Calculated properties

## the reaction HCHO* → CH2* + O* on Ir(111)
optB88-vdW//rev-vdW-DF2 results
remark: the same calculation in rev-vdW-DF2 missed its lab check
activation energy from the adsorbed reactant: 0.95 eV
transition-state energy relative to the gas-phase reactant: -0.08 eV

## the reaction Al(Me-amd)I* → Al(Me-amd)* + I* on Al/Rh-terminated RhAl(110), Me-amd: N,N'-dimethylacetamidinate
optB88-vdW//rev-vdW-DF2 results
remark: the same calculation in rev-vdW-DF2 missed its lab check; a pose with a barely broken bond is lower
activation energy from the adsorbed reactant: 0.03 eV

## CH<sub>3</sub>CC(ads) → CH<sub>2</sub>CC(ads) + H(ads) on Al-terminated Al<sub>3</sub>Ti(110)
r2SCAN+rVV10//rev-vdW-DF2 results
remark: the same calculation in rev-vdW-DF2 missed its lab check
activation energy from the adsorbed reactant: 1.32 eV

## WF<sub>6</sub>(ads) → WF<sub>5</sub>(ads) + F(ads) on Si-terminated tetragonal WSi<sub>2</sub>(112)
RPBE//rev-vdW-DF2 results
remark: the saddle is mainly another motion than the bond's breaking
activation energy from the adsorbed reactant: 0.29 eV
transition-state energy relative to the gas-phase reactant: 0.02 eV